According to HSE06 on r2SCAN+rVV10 geometries, a free-standing (110) slab of tetragonal (P42/nmc) HfO₂ with 6 cation layers (indexed on a 3.6 × 3.6 × 5.2 Å cell, with 2 H2O taken up on each face per 26 Å² cell) (remark: not checked against measurements; it may have no barrier to the lower form; only metastable) has an energy relative to the bulk monoclinic (P21/c) phase and free H2O at 0 K of 117.1 meV per cation.

According to harmonic transition-state theory on rev-vdW-DF2, the reaction SiCl* → Cl* + Si* on Ru(0001) (remark: this method missed its lab check on barriers) has a log10 of the forward rate constant in s⁻¹ (200 °C) of 7.8, a log10 of the forward rate constant in s⁻¹ (300 °C) of 8.6, a log10 of the forward rate constant in s⁻¹ (400 °C) of 9.2 and a log10 of the backward rate constant in s⁻¹ (300 °C, per site at unit coverages) of 6.0.

At the r2SCAN on r2SCAN+rVV10 geometries level, a surface Ir atom (bonded to 9 Ir, and to C of the adsorbate; 1.1 Å below the adsorbate-free surface's top heavy atom) beside intact adsorbed RuCp2 on Ir(111) with a quarter monolayer of O adsorbed at fcc hollows in a (2×2) pattern (coverage 0.98 per nm²) (remark: partly dissociated, with a bond stretched by over 18%) shows a Bader charge of Ir (ground state) of 0.07 e and a Bader charge of Ir (with the core hole, counting its charge) of -0.09 e.

At the HSE06 level, Bi at the As position in CuAu-ordered GaAlAs₂ (an ordered alloy, with the pure elements as reservoirs) (remark: not checked against measurements) shows a formation energy with Fermi level in mid gap of 1.47 eV, a most stable charge with Fermi level in mid gap of 0.00 e and a formation energy with Fermi level at valence band top (charge 0) of 1.47 eV.

At the r2SCAN level, CaF₂ (space group Fm3̄m, No. 225) (fluorite-type structure, in tension along [100], other stresses relaxed) shows a strain energy (at 1% tensile strain) of 0.6 meV/atom, a strain energy (at 2.5% tensile strain) of 3.8 meV/atom, a strain energy (at 5% tensile strain) of 15.0 meV/atom, a strain energy (at 7.5% tensile strain) of 33.0 meV/atom and a strain energy (at 10% tensile strain) of 57.6 meV/atom.

According to ωB97M-V//ωB97X-D3(BJ), the gas-phase dissociation GeMe2(SiH3) → GeMe(SiH3) + CH3 (remark: not checked against measurements) has a bond dissociation energy at 0 K of 2.20 eV.

At the HSE06 level, a V_O–2F complex near the a-SiO₂/a-InGaZnO₄ interface in model 2 (5.7 Å into the amorphous SiO2 from interface 2) (remark: one site in one model) shows a net spin moment (charge state 0) of 0.00 μB.

According to HSE06 ΔSCF on r2SCAN geometries, the complex formed by a N monovacancy and S at the N position in GaN (charge 0, atom: N with 4 Ga at 1.90 to 1.99 Å, 3.4 Å from the defect) (remark: such values missed their lab check) has a core-level N 1s binding-energy shift (relative to the perfect crystal) of -0.54 eV.

According to r2SCAN + T-matrix and Boltzmann transport, N at the O position in MgO (charge -1, no free-carrier scattering, 1e20 defects/cm³) (remark: this method missed its lab check on dopants that give free carriers; the defect's scattering is probably a little low) has a mean phonon-defect scattering rate from the force-constant change alone (2 THz) of 0.0085 ns⁻¹, a mean phonon-defect scattering rate from the force-constant change alone (3 THz) of 0.12 ns⁻¹, a mean phonon-defect scattering rate from the force-constant change alone (4 THz) of 0.62 ns⁻¹, a mean phonon-defect scattering rate from the force-constant change alone (6 THz) of 5.5 ns⁻¹, a mean phonon-defect scattering rate from the force-constant change alone (8 THz) of 32 ns⁻¹ and a mean phonon-defect scattering rate from the force-constant change alone (12 THz) of 62 ns⁻¹.

At the rev-vdW-DF2 level, the reaction 6 AlH3(N(CH3)3)(g) + Ru(CO)4(g) → RuAl6(s) + 6 N(CH3)3(g) + 4 CO(g) + 9 H2(g) (remark: this method missed its lab check, putting depositions too far uphill) shows an electronic reaction energy of -0.13 eV, a reaction free energy with each gas at 1 bar (200 °C) of -7.64 eV, a reaction free energy with each gas at 1 bar (300 °C) of -9.09 eV and a reaction free energy with each gas at 1 bar (400 °C) of -10.54 eV.

According to rev-vdW-DF2, CH₂C on Al-terminated Al₃Ta(110) has a net Bader charge on the adsorbate of -1.79 e, a work function change on adsorption (one adsorbate per 1.4 nm²) of -0.02 eV and a highest harmonic wavenumber of the adsorbate of 2957 cm-1.

According to LAK, H on O's site in a stack of monoclinic HfO2(010) between TiN(001) electrodes with 7.5 more O per nm² (2.0 Å from the electrode's outer plane at interface 1, at a site bonded to 1 Hf + 1 Ti, 9.4×10¹³ per cm²) (remark: one site in one model; the defect moves or rebonds away from this site; includes a wider rearrangement of the stack; another form of the defect shifts it differently; only its sign was checked against measurements) has a shift of the electron barrier (positive if the effective work function rises) of -0.07 eV.

According to r2SCAN on HSE06 geometries, an Al monovacancy in α-Al₂O₃ (charge +2, spin 3/2, about C1 symmetry, nucleus: Al with 6 O at 1.82 to 2.00 Å, 3.49 Å from the atom with the most spin) (remark: a lower, rearranged state exists; the state is in doubt) has a net spin on the atom (in its Voronoi cell) of -0.008 electrons.

At the rev-vdW-DF2//r2SCAN+rVV10 level, the reaction [C2H5O]* + MoCl5 → Cl* + [C2H5O]MoCl4 at a full inhibitor layer of ethanol (bound by EtOH + OH* → C2H5O* + H2O; 4.7 per nm²) on amorphous Ta₂O₅ surface bearing 4.7 OH groups per nm² (1.27 nm² cell) (remark: not checked against measurements; one patch of a glass that a learned potential made; the slab has a lower form) shows a reaction energy (from the separated reactants to the separated products) of -0.14 eV.

At the scalar-relativistic r2SCAN level, the Ti–Ni pair (neutral atoms, isolated) (lowest electronic state found, the interaction energy over the bare nuclei's repulsion) (remark: not checked against measurements; r2SCAN's free Ti atom has a configuration that isn't the lowest in CCSD(T)) shows a screening function (1.4 Å apart) of 0.000681, a screening function (1.5 Å apart) of 0.000208, a screening function (1.6 Å apart) of -9.62e-05 and a screening function (1.8 Å apart) of -0.000422.

At the HSE06 level, O_i in a-InGaZnO₄ (at a site where it rests at charge 0 as a peroxide ion, with O bonded to Ga at 1.91 Å, In at 2.13 Å, and O bonded to In at 2.19 Å, In at 2.33 Å, Fermi level at the conduction band minimum, against ½O2) (remark: a learned potential made the glass; not checked against measurements, and a related check on crystals missed; one site in one model) shows a formation energy (charge 0) of 0.93 eV.

According to HSE06 + Boltzmann transport with a constant mean free path, YNi₄Si (space group Cmmm, No. 65) (r2SCAN structure, axes c < a < b) (remark: not checked against measurements) has a transverse orbital magnetoresistance Δρ/ρ (averaged over three axes, with field times mean free path at 100 T nm) of 1.5 %, a transverse orbital magnetoresistance Δρ/ρ (averaged over three axes, with field times mean free path at 1000 T nm) of 43 %, a longitudinal orbital magnetoresistance Δρ/ρ (averaged over three axes, with field times mean free path at 100 T nm) of 0.83 % and a longitudinal orbital magnetoresistance Δρ/ρ (averaged over three axes, with field times mean free path at 1000 T nm) of 21 %.

At the PBEsol ΔSCF on r2SCAN geometries level, Al on Si's site next to Ge on Si's site in α-quartz SiO2 (space group P3221) (charge -1, atom: Al with 4 O at 1.73 to 1.74 Å, part of the defect) (remark: such values missed their lab check, which had only other elements) shows a core-level Al 2p binding-energy shift (relative to Al on Si's site at charge -1) of 0.01 eV.

According to ωB97X-D3(BJ), gaseous ZrCl3(OiPr)⁻ (doublet, anion of: trichloro(isopropoxo)zirconium) has a shortest Zr-Cl distance (center to ligand) of 2.448 Å, a longest Zr-Cl distance (center to ligand) of 2.460 Å, a Zr-O distance of 1.955 Å, a smallest Cl-Zr-Cl angle of 96 degrees, a largest Cl-Zr-Cl angle of 137 degrees and a smallest Cl-Zr-O angle of 96 degrees.

According to HSE06, HfO₂:(Gd,Nb) in the polar Pca2₁ phase, on 3.12% and 3.12% of cation sites respectively (stress-free, one quasi-random Hf30GdNbO64 cell) (remark: not checked against measurements; 4f levels left out) has a calculated band gap (counting any defect levels) of 4.8 eV.

At the PBEsol on r2SCAN geometries level, Mn on Al's site at the prismatic stacking fault on (11-20) in AlN (space group P6₃mc, No. 186) (with a shift of 1/2[1-101], charge -1) (remark: not checked against measurements) shows a segregation energy (on the site nearest the fault plane, negative if bound) of -0.291 eV.

At the r2SCAN level, ferroelectric Pca21-phase Hf₀.₂₅Zr₀.₇₅O₂ with uncompensated V_O (6.25% of O sites) (stress-free, one quasi-random Zr24Hf8O60 cell, single domain, axis 1 the long one and 3 along the polarization as counted from fluorite) (remark: not checked against measurements) shows a piezoelectric constant e33 of -1.94 C/m², a piezoelectric constant e31 of -1.54 C/m², a piezoelectric constant e32 of -1.70 C/m², a piezoelectric constant e15 of -0.25 C/m² and a piezoelectric constant e24 of 0.63 C/m².

At the r2SCAN+rVV10//rev-vdW-DF2 level, Al(N(CH₃)₂)(CH₃)₂/γ-TiAl(110) (Al termination) (remark: the same calculation in rev-vdW-DF2 missed its lab check; some starts fell apart, so it may be short-lived; the slab's lower magnetic state isn't used) shows an adsorption energy (negative if bound) of -1.99 eV and a formation energy (against Al(s), CH4(g), NH3(g) and H2(g)) of 1.23 eV.

According to rev-vdW-DF2, an ordered monolayer of the alkyne C14H26 (R-C≡CH → RCC* + ½ H2, R = dodecyl) on bare TiN(100) (4.48 molecules per nm², 2 per cell) (remark: this kind of calculation missed its lab check; such changes were mostly too negative) has a change in work function on coating of 0.65 eV.

According to LAK on r2SCAN geometries, a Zn atom (bonded to 4 O at 1.93 to 2.09 Å) in amorphous In-Ga-Zn oxide (In:Ga:Zn = 4:2:3) (defect-free, quenched sample 4) (remark: such values missed their lab check; a learned potential made the glass) has a quadrupole coupling C_Q of ⁶⁷Zn of 22.5 MHz.

At the DD-PBE0 level, N occupying the oxygen site in amorphous 3:1:1 In-Ga-Zn oxide (at an O site originally bonded to Ga at 1.83 Å, In at 2.07 Å, In at 2.20 Å, Fermi level at the conduction band minimum, against ½N2 and ½O2) (remark: a learned potential made the glass; not checked against measurements, and a related check on crystals missed; a single hole may be bound too weakly; one site in one model) shows a formation energy (charge 0) of 4.47 eV.

According to r2SCAN+rVV10, an inhibitor layer of pentanenitrile (bound by BuCN → C5H8N* + ½ H2) on bare Mo(110) surface (1.54 nm² cell) (remark: this method missed its lab check on layers' densities and losses) has a saturation coverage (until sites run out or further molecules gain over 2.0 eV less than the first) of 2.6 molecules per nm².

According to HSE06 on r2SCAN geometries, an O atom (bonded to 2 In and 2 Zn at 1.98 to 2.25 Å) in amorphous 5:1:3 indium-gallium-zinc oxide (defect-free, quenched sample 2) (remark: such values missed their lab check; a learned potential made the glass; the sign means little, as η is near 1) has a quadrupole coupling C_Q of ¹⁷O of -2.61 MHz.

At the r2SCAN level, MoSi₂ (space group I4/mmm, No. 139) (C11b structure, under a constant hydrostatic pressure of 4 GPa, in shear on (110) along [1-11], other stresses relaxed, stress and strain counted from the hydrostatic state) shows a volume change (at 1.4% shear strain) of 0.0 %, a volume change (at 3.5% shear strain) of 0.1 %, a volume change (at 7% shear strain) of 0.3 %, a volume change (at 10.5% shear strain) of 0.6 %, a volume change (at 14% shear strain) of 1.1 % and a volume change (at 17.5% shear strain) of 1.7 %.

At the a collision-limit estimate on ωB97M-V//PBE0-D3(BJ) with Lindemann falloff level, the gas-phase reaction Si(CH3)3(OCH(CH2N(CH3)2)(CH3)) → Si(CH3)3(OCH(CH2NCH3)(CH3)) + CH3 (remark: not checked against measurements) shows a log10 of an upper bound on the rate constant in s⁻¹ (300 °C, in 100 Pa of N2) of -9.7.

At the PBE0-D3(BJ)//ωB97X-D3(BJ) level, the capture of a free electron by vapor-phase As(NH₂)₂ with dissociation to As(NH₂)⁻ + NH₂ (remark: not checked against measurements) shows a thermochemical threshold energy at 0 K of 2.13 eV.

At the non-spin-polarized r2SCAN+rVV10//rev-vdW-DF2 in VASP level, the reaction cyclo[C(CHC)CHCHCHCH]* → CHCHCHCHCCHC* on Rh(111) (remark: the same calculation in rev-vdW-DF2 missed its lab check; these minima needn't be the lowest) shows a forward barrier from the local minimum just before the transition state of 1.163 eV and a reverse barrier from the local minimum just after the transition state of 0.954 eV.